Simulation summary

DFT-HSE06 predicts that an O vacancy in the interfacial region between HfO2 and the Ga-terminated GaAs(001) substrate (5.7 Å into the amorphous HfO2 from interface 2, the lower cation-terminated (001) face of GaAs against HfO2, at a site bonded to 3 Hf, Fermi level at the VBM of GaAs, against O2 molecules) (remark: one site in one model; includes a wider rearrangement of the stack; the defect moves or rebonds away from this site; a lower structure may be missing; not checked against measurements) has a ΔH_f (q = +2) of 1.40 eV.

DFT-r2SCAN predicts that interstitial O in the SiO2/Si(110) interface region (1.2 Å deep on the Si side of interface 2, 2 Si bonds for q = 0, 2 Si bonds for q = -2, E_F = E_VBM(Si), μ from O2 molecules) (remark: one site in one model; not checked against measurements) has a ΔH_f (q = 0) of -3.73 eV.

HISS predicts that an In vacancy near the interface of Al2O3 on cation-terminated In0.5Ga0.5As(001) (0.3 Å into the In0.5Ga0.5As from interface 2, the lower cation-terminated (001) face of In0.5Ga0.5As against Al2O3, at a site bonded to 2 As + 3 O, Fermi level at the VBM of In0.5Ga0.5As, against tetragonal In) (remark: one site in one model; includes a wider rearrangement of the stack; not converged with the cell's size; a hybrid's energy for a metal is a doubtful reference; not checked against measurements) has a ΔH_f (q = 0) of 3.27 eV and a ΔH_f (q = -1) of 3.32 eV.

HSE06 (relaxed in HSE06) predicts that interstitial F in amorphous In-Zn oxide (In:Zn = 2:1) (at a site where it rests at charge -1 as a fluoride ion, with F bonded to Zn at 2.07 Å, Zn at 2.08 Å, Zn at 2.24 Å, Fermi level at the conduction band minimum, against ½F2) (remark: a learned potential made the glass; not checked against measurements; one site in one model) has a charged-state formation energy (q = -1) of -2.61 eV.

HISS predicts that indium on the hafnium site near the interface of a-HfO2 on a-InGa3Zn2O8 (depth 5.7 Å in a-HfO2 from interface 1, CN(O) = 7, E_F at the a-InGa3Zn2O8 VBM, chemical potentials from tetragonal In and hcp Hf) (remark: one site in one model; a hybrid's energy for a metal is a doubtful reference; not checked against measurements) has a ΔH_f (q = +1) of 5.83 eV, a ΔH_f (q = 0) of 8.60 eV and a ΔH_f (q = -1) of 10.18 eV.

rev-vdW-DF2 predicts that Al(dmap)Cl adsorbed on Al/Cu-terminated θ-CuAl2(101) (dmap: 1-dimethylamino-2-propoxide) (remark: this method missed its lab check) has a formation energy relative to Al(s), CH4(g), H2O(g), NH3(g), HCl(g) and H2(g) of 0.26 eV.

DFT-r2SCAN predicts that a Si vacancy near the interface of HfO2/SiO2 on Si0.5Ge0.5(001) pseudomorphically strained to Si (7.4 Å into the Si0.5Ge0.5 from interface 1, the upper (001) face of Si0.5Ge0.5 against SiO2, at a site bonded to 4 Si, Fermi level at the VBM of Si0.5Ge0.5, against Si) (remark: one site in one model; a nearby site is lower; a lower state of another sort isn't counted; not checked against measurements) has a ΔH_f (q = 0) of 3.63 eV.

optB88-vdW//rev-vdW-DF2 predicts that IrO(chd) adsorbed on Ir(100) (chd: 1,3-cyclohexadiene) (remark: the same calculation in rev-vdW-DF2 missed its lab check) has a formation energy relative to Ir(s), CH4(g), H2O(g) and H2(g) of 4.95 eV.

DFT-HSE06 predicts that oxygen vacancy in amorphous In–Zn–O (In:Zn = 1:1) (O environment 1In + 3Zn, 3-site mean, E_F at the conduction band edge, with respect to ½O2) (remark: a learned potential made the glass; not checked against measurements) has a charged-state formation energy (q = +2) of 2.84 eV.

optB88-vdW//rev-vdW-DF2 predicts that cyclo-CCHCHCHCH adsorbed on Pt(111) (remark: the same calculation in rev-vdW-DF2 missed its lab check) has an E_f (vs. CH4(g), H2(g)) of 5.31 eV.

DFT-r2SCAN predicts that V_Si near the SiO2/4H-SiC(11-20) interface (2.3 Å into the 4H-SiC from interface 1, at a site bonded to 4 C, Fermi level at the VBM of 4H-SiC, against Si) (remark: one site in one model; the defect moves or rebonds away from this site; not checked against measurements) has a ΔH_f (q = -1) of 8.51 eV.

rev-vdW-DF2 gives adsorbed SiH2I on the Si-terminated tetragonal-phase MoSi2(112) slab with a preadsorbed C6H6 coverage of 1.8 nm⁻² (surface cell area 1.65 nm²) (remark: this method missed its lab check on clean surfaces) a formation energy referenced to gas-phase SiH4, HI and H2 of -1.70 eV.

DFT-HSE06 predicts that interstitial O2 in an amorphous In–Ga–Zn oxide with atomic ratio In:Ga:Zn = 2:1:3 (adjacent to a void, where the 0 charge state is a spin-triplet O2 molecule with one O coordinated to no cation and the other to Zn at 2.39 Å, Fermi energy at the conduction band edge, with respect to gaseous O2) (remark: a learned potential made the glass; not checked against measurements, and a related check on crystals missed; without dispersion; one site in one model) has a charged-state formation energy (q = -2) of 0.11 eV.

r2SCAN+rVV10//rev-vdW-DF2 gives an OH adsorbate on Si-terminated NiSi2(111) bearing 10.4 O atoms nm⁻² (surface cell area 1.15 nm²) (remark: the same calculation in rev-vdW-DF2 missed its lab check on clean surfaces; the surface itself rearranges; the layer rearranges into a lower form than its reference; may include a further rebuilding of the surface) an E_f (vs. H2O(g), H2(g)) of -1.44 eV and a change in E_ads with respect to the pristine surface (positive = less strongly bound) of -0.15 eV.

HISS gives hafnium on the aluminum site near the interface of a-HfO2 on a-Al2O3 (1.1 Å into the amorphous Al2O3 from interface 1, at a site bonded to 5 O, Fermi level at the VBM of amorphous HfO2, against hcp Hf and fcc Al) (remark: one site in one model; not converged with the cell's size; a hybrid's energy for a metal is a doubtful reference; not checked against measurements) a ΔH_f (q = -1) of 5.94 eV.

r2SCAN+rVV10//rev-vdW-DF2 gives Ru(cyclo[CCHCHCHCH]) adsorbed on Ru/Si-terminated CsCl-type RuSi(110) precovered with 14.4 Si per nm² (0.97 nm² cell) (remark: the same calculation in rev-vdW-DF2 missed its lab check on clean surfaces; the surface itself rearranges; the layer rearranges into a higher form than its reference, and a lower one may exist; an adsorbed state may be short-lived) a formation energy with Ru(s), CH4(g) and H2(g) as reference states of 5.77 eV and a change in E_ads with respect to the pristine surface (positive = less strongly bound) of -1.12 eV.

DFT-HSE06 gives interstitial-type O defect near the boundary of non-crystalline HfO2 on non-crystalline In3GaZn2O8 (4.3 Å into the amorphous In3GaZn2O8 from interface 2, bonded to 1 In + 2 O at charge +2, bonded to 3 In + 1 Zn at charge -2, Fermi level at the VBM of amorphous In3GaZn2O8, against O2 molecules) (remark: one site in one model; not checked against measurements) a ΔH_f (q = 0) of 1.16 eV.

optB88-vdW//rev-vdW-DF2 gives Hf(CH2)(CH3)Cp2 adsorbed on Si-terminated HfSi(210) (axes b < c < a) (remark: the same calculation in rev-vdW-DF2 missed its lab check) a formation energy with Hf(s), CH4(g) and H2(g) as reference states of 9.35 eV.

rev-vdW-DF2 gives H adatom on Si-terminated CoSi2(111) at an H precoverage of 10.8 nm⁻² (surface cell area 1.12 nm²) (remark: this method missed its lab check on clean surfaces) a formation energy with H2(g) as the reference state of -0.29 eV and a change in E_ads with respect to the pristine surface (positive = less strongly bound) of 0.07 eV.

HISS predicts that N on O's site near the interface of amorphous Al2O3 on amorphous InGaZnO4 (2.7 Å into the amorphous InGaZnO4 from interface 2, at a site bonded to 1 Ga + 2 In + 1 Zn, Fermi level at the VBM of amorphous InGaZnO4, against N2 molecules and O2 molecules) (remark: one site in one model; includes a wider rearrangement of the stack; not checked against measurements) has a ΔH_f (q = +2) of -1.30 eV, a ΔH_f (q = +1) of 1.39 eV and a ΔH_f (q = -1) of 6.63 eV.

DD-PBE0 gives F_i in a-Ga-Zn-O (Ga:Zn = 5:1) (site where it relaxes to a fluoride ion in charge state -1, F coordinated to two Ga atoms at 1.94 and 1.95 Å, E_F at the CBM, relative to ½F2) (remark: a learned potential made the glass; not checked against measurements; one site in one model) a charged-state formation energy (q = -1) of -4.10 eV.

optB88-vdW//rev-vdW-DF2 predicts that a SiH3SiH2 adsorbate on Si-terminated Mo3Si(110) bearing 8.9 Cl atoms nm⁻² (surface cell area 1.35 nm²) (remark: the same calculation in rev-vdW-DF2 missed its lab check on clean surfaces; the layer rearranges into a higher form than its reference, and a lower one may exist) has an E_f (vs. SiH4(g), H2(g)) of 0.72 eV.

rev-vdW-DF2 gives adsorbed CH2CHCH2 on Al-terminated Ni2Al3(10-11) (remark: this method missed its lab check) an E_f (vs. CH4(g), H2(g)) of 1.60 eV.

HISS gives oxygen interstitial near the interface between orthorhombic Hf0.5Zr0.5O2(100) and amorphous Al2O3 (4.1 Å into the amorphous Al2O3 from interface 1, bonded to 3 Al at charge 0, bonded to 3 Al at charge -2, Fermi level at the VBM of orthorhombic Hf0.5Zr0.5O2, against O2 molecules) (remark: one site in one model; its depth differs with its charge; not checked against measurements) a ΔH_f (q = -1) of 4.38 eV.

optB88-vdW//rev-vdW-DF2 predicts that SiH3* on Ni/Si-terminated NiSi(111) bearing 1.9 pre-adsorbed N,N′-dimethylacetamidinate (Me-amd) ligands per nm² (1.54 nm² cell, Me-amd: N,N'-dimethylacetamidinate) (remark: the same calculation in rev-vdW-DF2 missed its lab check on clean surfaces; the layer rearranges into a higher form than its reference, and a lower one may exist; the search may have missed a lower arrangement of the layer) has an E_f (vs. SiH4(g), H2(g)) of -0.71 eV.

r2SCAN+rVV10//rev-vdW-DF2 gives atomic H adsorbed on Co/Si-terminated CoSi(100) precovered with 6.0 I per nm² (1.17 nm² cell) (remark: the same calculation in rev-vdW-DF2 missed its lab check on clean surfaces; the slab's lower magnetic state isn't used) a formation energy with H2(g) as the reference state of -0.28 eV and a change in E_ads with respect to the pristine surface (positive = less strongly bound) of 0.01 eV.

rev-vdW-DF2 predicts that CHNH adsorbed on Al/Ru-terminated RuAl(110) (remark: this method missed its lab check) has a formation energy referenced to gas-phase CH4, NH3 and H2 of 0.60 eV.

rev-vdW-DF2 predicts that CH2CH2I adsorbed on Ru(0001) precovered with 5.9 Cl per nm² (1.02 nm² cell) (remark: this method missed its lab check on clean surfaces) has a formation energy referenced to gas-phase CH4, HI and H2 of 1.05 eV.

DD-PBE0 predicts that interstitial F in amorphous In-Ga-Zn-O with an In:Ga:Zn atomic ratio of 2:2:1 (site where it relaxes to a fluoride ion in the -1 charge state, d(F–Zn) = 2.00 Å, d(F–In) = 2.20, 2.47 Å, E_F = E_C, μ_F = ½E(F2)) (remark: a learned potential made the glass; not checked against measurements; one site in one model; includes a lasting rearrangement of the glass) has a charged-state formation energy (q = -1) of -3.57 eV.

DFT-r2SCAN gives interstitial O near the interface of amorphous SiO2 on amorphous InGaZnO4 (model 2) (1.1 Å from interface 2 on the a-SiO2 side, q = +1: 1 In + 1 O neighbours, q = -2: 3 In neighbours, E_F = E_VBM(a-InGaZnO4), O2 molecule as reference) (remark: one site in one model; includes a wider rearrangement of the stack; the defect moves or rebonds away from this site; not checked against measurements) a ΔH_f (q = -2) of 3.04 eV.

DFT-HSE06 gives interstitial-type O defect near the boundary of non-crystalline HfO2 on non-crystalline InGaZn4O7 (depth 0.1 Å in a-HfO2 from interface 2, 1 O bonds at charge +2, 2 Hf + 1 In bonds at charge -2, Fermi level at the a-InGaZn4O7 valence-band maximum, referenced to O2 molecules) (remark: one site in one model; the defect moves or rebonds away from this site; not converged with the cell's size; not checked against measurements) a ΔH_f (q = -2) of 4.23 eV.

RPBE//rev-vdW-DF2 gives CCCC(CF2)O on the (001) face of Al/Cu-terminated η2-CuAl in the b < c < a setting (remark: the same calculation in rev-vdW-DF2 missed its lab check) a reaction energy of formation from gaseous CH4, H2O, HF and H2 of 10.68 eV.